Simulation summary

The reaction O-H* + Si2Cl6 → O-Si(SiCl3)Cl2* + HCl (first ligand exchange; SiCl3 = trichlorosilyl) on dried amorphous SiO2, with strained, exposed Si and 1.4 free OH per nm² (in-plane supercell area of 1.45 nm²) was studied in transition-state theory on HSE06-D3(BJ)//r2SCAN+rVV10 (remark: r2SCAN+rVV10 missed its lab check on barriers; one patch of a glass that a learned potential made), where its log10 of the barrier-crossing rate in s⁻¹ per vacant site from the gas phase at 100 °C and 1 Torr equals -1.7, its log10 of the barrier-crossing rate in s⁻¹ per vacant site from the gas phase at 200 °C and 1 Torr equals -1.6, its log10 of the barrier-crossing rate in s⁻¹ per vacant site from the gas phase at 300 °C and 1 Torr equals -1.5 and its log10 of the barrier-crossing rate in s⁻¹ per vacant site from the gas phase at 400 °C and 1 Torr equals -1.4.